Computed values

hydroxylated monoclinic HfO2(-111), with 2.3 terminal OH and 2.3 bridging OH per nm², C atom (bonded to 3 H and C) of intact adsorbed EtOH, coverage 0.76 per nm²; PBEsol ΔSCF on r2SCAN+rVV10 geometries (remark: its lab check passed, but had no case like this); core-level C 1s binding energy (from the vacuum level of the adsorbate-free surface, calibrated to one measured line): 290.33 eV
(101) surface of α-cristobalite SiO2 with a single-silanol density of 4.9 nm⁻², C atom (in C8H12Ir; bonded to 2 H and 2 C; one of 4 alike) of the adsorbed product of the step O-H* + Ir(EtCp)(cod) → O-Ir(cod)* + EtCpH (cod = 1,5-cyclooctadiene), coverage 0.61 per nm²; PBEsol ΔSCF on r2SCAN+rVV10 geometries (remark: its lab check passed, but had no case like this; the product may have lower forms); core-level C 1s binding energy (from the vacuum level of the adsorbate-free surface, calibrated to one measured line): 290.21 eV
amorphous Al2O3 with 7.2 F per nm², C atom (bonded to 2 H and C, and to Al of the surface) of intact adsorbed AlEt3, coverage 0.90 per nm²; r2SCAN ΔSCF on r2SCAN+rVV10 geometries (remark: its lab check passed, but had no case like this; one small patch, and a learned potential made the glass; the surface is metastable, as it has a lower form; partly dissociated, with a bond stretched by over 18%; a bond of the surface opens); core-level C 1s binding energy (from the vacuum level of the adsorbate-free surface, calibrated to one measured line): 290.37 eV
bare (110)-oriented molybdenum surface, C atom (bonded to 3 H and N; one of 9 alike) of intact adsorbed Ta(NMe2)5, coverage 0.89 per nm²; PBEsol ΔSCF on r2SCAN+rVV10 geometries (remark: its lab check passed, but had no case like this; partly dissociated, with a bond stretched by over 18%; at best metastable, as a reacted form is lower); core-level C 1s binding energy (from the Fermi level, calibrated to one measured line): 285.40 eV
Si(100)-(2×1), with one F on each dimer atom, C atom (in C2H5; bonded to 3 H and C) of reacted GaEt3 (split into C4H10FGa (with F from the slab, with no bond to the surface) and C2H5 (on Si)), coverage 0.85 per nm²; PBEsol ΔSCF on r2SCAN+rVV10 geometries (remark: its lab check passed, but had no case like this; other products may be lower); core-level C 1s binding energy (from the vacuum level of the adsorbate-free surface, calibrated to one measured line): 290.48 eV
bare (0001)-oriented ruthenium surface, C atom (bonded to 3 H and N; C-N 1.44 Å; one of 4 alike) of intact adsorbed Sn(NMe2)4, coverage 0.99 per nm²; PBEsol ΔSCF on r2SCAN+rVV10 geometries (remark: its lab check passed, but had no case like this; partly dissociated, with a bond stretched by over 18%; at best metastable, as a reacted form is lower); core-level C 1s binding energy (from the Fermi level, calibrated to one measured line): 284.71 eV